Computed values

MoNbN2 (space group P63/mmc) was studied in PBEsol (remark: doubtful: it includes the strain energy of another functional's geometry), where its heat of formation equals -1.1 eV per atom.

The (100) face of CuNiCo (space group Imm2) (6.2 Å thick layer) was studied in optB88-vdW, where its net spin moment equals 0.8 μ_B/atom.

A neutral Sn antisite on the Si site (Sn_Si) in GeSiCSn (space group P-4m2) (32 atoms per supercell) was studied in revPBE (remark: doubtful), where its average DOS within approximately ±0.4 eV of the Fermi level equals 0.195 states/eV per atom.

WNbHf2O8 (space group P1) was studied in PBE, where its heat of formation equals -2.8 eV per atom.

The (0001) surface of β-Ge3N4 (space group P63/m) (6.2 Å film) was studied in PET-OMat-S (machine-learned potential), where its surface energy equals 1.9 J/m².

Within PBEsol, an Ag atom occupying a Cu lattice site (Ag_Cu) in Rh2CuS4 (space group I41/amd) (1-in-4 replacement) (remark: doubtful) is found to have an average DOS within approximately ±0.4 eV of the Fermi level of 0.482 states/eV per atom.

Within MACE-MPA-0 (machine-learned potential), neutral H at an interstitial site (H_i) in PbGe (space group F-43m) (in the germanium-rich limit, using a cell of 32 atoms) is found to have an E_form of 0.5 eV.

Within MACE-MPA-0 (machine-learned potential), the (001) surface of CoB (space group Pnma) (5.9 Å film) is found to have a surface energy of 2.5 J/m².

Within PBE, a Ge atom occupying an Al lattice site (Ge_Al) (next to 3 Al) in InAl3La2 (space group Pmm2) (1-in-12 replacement) (remark: doubtful: it includes the strain energy of another functional's geometry) is found to have an energy of substitution of -0.7 eV.

A (11-20)-oriented film of ZnCdS2 (thickness t ≈ 8 Å (ordered-cell indices)) was studied in HSE06@PBE, where its calculated VBM–CBM gap equals 3.2 eV.

The (110) face of Al2NiCo (space group P4/mmm) (6.0 Å thick layer) was studied in PBEsol, where its electron work function equals 4.9 eV.

Within PET-OMat-S (machine-learned potential), the (101) face of Co2SrAs2 (space group I4/mmm) (3.8 Å thick layer) is found to have a surface energy of 0.9 J/m².